Calculations on a shorted capacitor of tetragonal (P4mm) BaTiO3 (001) on SrO-ended SrRuO3(001) and under SrO-ended SrVO3(001) (17 cation planes thick, ending in TiO2, cubic perovskite SrRuO3 and cubic perovskite SrVO3 strained to fit the film, abrupt single-domain model, polarized away from the top interface, reached by spontaneous reversal from the opposite polarity, at the interface that the polarization points toward) with r²SCAN+rVV10 (remark: not checked against measurements) yield an areal density of Ti(film)–Sr(electrode) contacts of 25.4 per nm², a closest Ti(film)···Sr(electrode) contact of 3.40 angstrom, a mean contact distance between the film's titanium and the electrode's strontium atoms of 3.40 angstrom, an areal density of Ba(film)–Sr(electrode) contacts of 6.4 per nm², a closest Ba(film)···Sr(electrode) contact of 3.98 angstrom and a mean contact distance between the film's barium and the electrode's strontium atoms of 3.98 angstrom.